PBEsol on r2SCAN+rVV10 geometries predicts that a free-standing ZrO₂ slab (parent phase: polar orthorhombic Pca21, orientation: (001), cation layers: 12) (polar axis along c, clean surfaces, labeled by the as-cut polarization) (remark: not checked against measurements; the film left that phase as it relaxed, and what it became depends on the search) has a surface excess energy per unit area relative to the parent crystal, averaged over both sides of 1.481 J/m^2, an energy with respect to the bulk monoclinic (P21/c) phase of 257.9 meV per cation and a vacuum level (VL) offset of the +P face with respect to the −P face of -0.01 eV.
r2SCAN on r2SCAN+rVV10 geometries gives a free-standing HfO₂ slab (parent phase: polar orthorhombic Pca21, orientation: (001), cation layers: 6) (polar c axis, 2 H₂O adsorbed on each surface per 26 Å² cell, surfaces labeled by the as-cut polarization) (remark: not checked against measurements; the film left that phase as it relaxed, and what it became depends on the search) a surface excess energy per unit area relative to the parent crystal and gaseous H₂O at 0 K, averaged over both sides of -0.153 J/m^2 and an E_form from bulk monoclinic P21/c and free molecular H₂O at 0 K of 20.1 meV per cation.
one-shot HSE06 on r2SCAN+rVV10 orbitals and geometries predicts that a free-standing Hf₀.₅Zr₀.₅O₂ slab (parent phase: polar orthorhombic Pca21, orientation: (011), cation layers: 8) (polar axis c, Hf and Zr in alternate planes, at -1.5% biaxial strain, bare, faces named by its polarization as cut) (remark: not checked against measurements; the film left that phase as it relaxed, and what it became depends on the search) has a surface excess energy per unit area, averaged over both sides and referenced to the equally strained crystal of 1.207 J/m^2 and an energy above the unstrained bulk P21/c phase of 426.2 meV per cation.